crystal, space group, method, remark, result
As1 Cu1 Fe1 O5, C2/c, HSE06 hybrid DFT, -, theoretical band gap 3.2 eV
Bi1 Ca1 F7, Cmcm, r2SCAN meta-GGA, -, net magnetic moment 0.0 μB/atom
Cr1 F5 Lu1, C2/c, r2SCAN+U+rVV10, the magnetic order is undecided, net magnetic moment 0.6 μB/atom
LiSr2NiO6, R-3m, r2SCAN+U, the magnetic order is undecided, net magnetic moment 0.3 μB/atom